DFT results

DD-RSH-CAM predicts that ZrO2 (P42/nmc) has a calculated widest gap near the Fermi level of 6.804 eV and a calculated gap between filled and empty levels of 6.804 eV. Experiment gives it a band gap of 5.8 eV (tetragonal).

PBEsol0 predicts that a neutral Mn-site vacancy (V$_{\mathrm{Mn}}$) (site 2 of 2) in Mn$_3$Rb$_2$S$_4$ (Ibam) (calculated in a cell of 36 atoms) (remark: not the ground state) has a calculated widest gap near the Fermi level of 2.169 eV, a net spin moment of the cell of 53 μB and a largest spin moment on one atom of 4.417 μB.

DFT-r2SCAN predicts that CdSiPAs (Cc) has a calculated widest gap near the Fermi level of 1.464 eV and a calculated gap between filled and empty levels of 1.464 eV.

DFT-r2SCAN predicts that an Ag substitutional on Cd (Ag$_{\mathrm{Cd}}$) in CdCs$_4$Pb$_2$Zn (C2/m) (1 in every 4 substituted) has a calculated widest gap near the Fermi level of 0.400 eV and a calculated gap between filled and empty levels of 0.000 eV.

DFT-HSE06 gives neutral interstitial H (H$_{\mathrm{i}}$) in Li$_2$N$_2$Ti (P$\bar{3}$m1) (calculated in a cell of 45 atoms) a calculated widest gap near the Fermi level of 0.480 eV, a calculated gap between filled and empty levels of 0.480 eV, a net spin moment of the cell of 1 μB and a largest spin moment on one atom of 0.428 μB.

DFT-HSE06 predicts that a Sc substitutional on Sn (Sc$_{\mathrm{Sn}}$) in kesterite CZTSe (1 in every 5 substituted) has a calculated widest gap near the Fermi level of 0.961 eV and a calculated gap between filled and empty levels of 0.000 eV. In the lab, undoped Cu2ZnSnSe4 (kesterite, I-4) shows a band gap of 1.05 eV (300 K, direct).

DFT-PBEsol gives a Pb substitutional on Cu (Pb$_{\mathrm{Cu}}$) in CuScSe$_2$ (P3m1) (1 in every 9 substituted) a calculated widest gap near the Fermi level of 0.663 eV and a calculated gap between filled and empty levels of 0.000 eV.

DD-RSH-CAM predicts that ordered In$_{0.25}$Al$_{0.75}$P (P$\bar{4}$m2) has a calculated widest gap near the Fermi level of 2.200 eV and a calculated gap between filled and empty levels of 2.200 eV.